Computed values

r²SCAN run on In-Ga-Zn oxide (amorphous, 3:1:1 metal atomic ratio), Ga atom (bonded to 4 O; to 5 O without the defect; 2.96 Å from the defect) at interstitial H (charge +1; as a hydroxyl; nearest metals Ga at 2.4 Å, Zn at 2.7 Å, Zn at 2.8 Å, Zn at 2.9 Å and Ga at 3.0 Å) (remark: such values missed their lab check; a learned potential made the glass) finished: C_Q (e²qQ/h) of ⁷¹Ga = 25.1 MHz, electric field gradient asymmetry parameter = 0.69
r²SCAN+rVV10 run on wurtzite GaN with Y on 33.3% of the cation sites, (0001) film at +3% biaxial strain, one quasi-random Ga32Y16N48 cell, uniform polarization reversal through the layered hexagonal structure (remark: this method missed its lab check; real films switch at far lower fields) finished: theoretical intrinsic coercivity from the steepest slope of the polarization-reversal path, forward = 21.2 MV/cm, intrinsic coercive field from the maximum slope of the switching path, backward = 21.3 MV/cm
LAK on r²SCAN geometries run on In-Ga-Zn oxide (amorphous, 1:4:1 metal atomic ratio), Ga atom (neighbours O at 1.79, 1.83 and 1.89 Å; H at 1.65 Å; nearest metal Ga at 3.17 Å; 1.65 Å from the defect) at an O vacancy holding one H (charge 0; as H on metal; the missing O was bonded to 2 Ga and 1 Zn; nearest metals Ga at 1.7 Å, Ga at 2.0 Å, Zn at 2.2 Å, Ga at 3.3 Å and Ga at 3.3 Å) (remark: a learned potential made the glass; it may ionize in a larger cell; this form is never the stable one in HSE06) finished: l = 0 component of the spin population in the atom's PAW augmentation sphere = 0.038 electrons, p component of the local spin magnetization in the PAW sphere = 0.054 electrons, nd↑ − nd↓ in the atom's PAW sphere = 0.008 electrons
ωB97M(2)//PBE0-D3(BJ) run on gas-phase reaction Sn(OEt)2 → SnH(OEt) + MeCHO (remark: not checked against measurements; the saddle lies below the separated products) finished: enthalpy of activation at 298 K (one step) = 129.6 kJ mol⁻¹
HSE06-D3(BJ)//r²SCAN+rVV10 with a ωB97M-V cluster correction run on Si(111) with a single chlorine atom chemisorbed on each first-layer silicon atom, etch step (*Si)3SiCl + HF(g) → (*Si)3SiF + HCl(g) (HF replacing Cl), 1.15 nm² cell (remark: r2SCAN+rVV10 missed its lab check on barriers; a higher saddle may lie on the way) finished: forward barrier from the adsorbed state = 1.61 eV, E(TS) − E(separated reactants) = 1.48 eV, reverse activation barrier with respect to the adsorbed final state = 1.80 eV
B3LYP-D4/C-PCM with 12 explicit outer waters run on aqueous [SbF6]⁻, octahedral, singlet finished: average Sb–F bond length = 1.931 Å, number of H-bonds donated by the solute to the outer waters = 0.00, number of solute–outer water hydrogen bonds with the solute as acceptor = 4
ωB97M-V//ωB97X-D3(BJ) run on gaseous ZnEt(AsH3), name: (arsine)(ethyl)zinc (remark: not checked against measurements) finished: adiabatic ionization potential = 5.40 eV
optB86b-vdW on r²SCAN geometries run on molybdenum mononitride (MoN) (space group Pnma, no. 62), Si diffusing by the vacancy mechanism, on Mo's site, paired with a vacancy of Mo, axes b < c < a, rich limits set by the pure elements or spontaneous vacancies, ignoring other compounds (remark: the same calculation in r2SCAN missed its lab check; the perfect host can distort, which makes this less sure; a structure wasn't relaxed in its final electronic state; may not be converged with the cell's size; diffusion in real samples may be far faster) finished: activation energy of diffusion with equilibrium vacancies, Mo-rich = 3.25 eV, activation energy of diffusion with equilibrium vacancies, N-rich = 2.17 eV
optB88-vdW//rev-vdW-DF2 run on reaction TiCpCl3* + SiCl3* → TiCpCl2* + SiCl4* on Si-terminated C54-TiSi2(111) (remark: the same calculation in rev-vdW-DF2 missed its lab check; DFT didn't follow the whole path; further bonds break past the saddle) finished: ΔE‡ from the separately adsorbed reactants = 0.59 eV
harmonic transition-state theory on RPBE//rev-vdW-DF2 run on H loss from CH2NH2* to give CHNH2* and H* on the Si-terminated (210) facet of TiSi (axis convention b < c < a) finished: log10 of the forward rate constant in s⁻¹ at 200 °C = 5.0, log10 of the forward rate constant in s⁻¹ at 300 °C = 6.5, log10 of the forward rate constant in s⁻¹ at 400 °C = 7.5, lg(k_rev/s⁻¹) at 300 °C, site-normalised, unit coverages = 5.6
HSE run on interstitial O in amorphous In-Zn oxide (In:Zn = 1:3), at a site where it rests at charge 0 as a peroxide ion, with O bonded to Zn at 2.06 Å, Zn at 2.06 Å, In at 2.40 Å, and O bonded to Zn at 1.96 Å, Zn at 2.16 Å, Zn at 2.24 Å, Fermi level at the conduction band minimum, against ½O2 (remark: a learned potential made the glass; not checked against measurements, and a related check on crystals missed; one site in one model) finished: ΔEf (charge 0) = 0.76 eV
CCSD(T)//PBE0-D3(BJ) run on gas-phase reaction Hf(OMe)4(OMe2) → Hf(OMe)4 + Me2O (remark: not checked against measurements) finished: bond dissociation enthalpy (BDE) at 298 K = 49.7 kJ mol⁻¹